First-principles data

We ran r2SCAN meta-GGA on the fcc Cu Σ5(210)[001] symmetric tilt grain boundary with substitutional Sc (boundary decorated with one Sc atom per 0.14 nm², elongated along its normal at 0 K with the cross-section held fixed, bicrystal cell of 30 sites, smallest width 3.6 Å, interboundary distance 12 Å) (remark: a rearranged structure's, as it gave way in part first, so it may depend much on the loading steps) and found that its mean lateral stress (at the highest normal stress, tension positive) is 9.6 GPa and its shear stress on the boundary plane (at the highest normal stress) is 0.0 GPa.